Calculated properties

- Al3Ag in P4/mmm, #123, neutral missing Al atom (V_Al) (next to 12 Al), 32-atom supercell at -1% (001) epitaxial strain: GGA-PBE (remark: doubtful: the k-mesh, or the interpolation on it, may be too coarse) near-Fermi-level density of states (DOS, window half-width ≈ 0.4 eV) 0.362 states/eV per atom